DFT results

## α-cristobalite SiO2(101) with 2.4 OSiMe3 and 2.4 OH per nm², C atom (in C5H5F3O2; bonded to 3 H and C) of reacted trifluoroacetylacetone (enol) (turned into C6H8F3O2 (with CH3 from the slab, on Si)), coverage 0.61 per nm²
HSE06 ΔSCF on r²SCAN+rVV10 geometries results
remark: not checked against measurements; one of several forms of this termination; other products may be lower
core-level C 1s binding-energy shift (relative to C bonded to 3 H and C in gaseous Htfac): -1.57 eV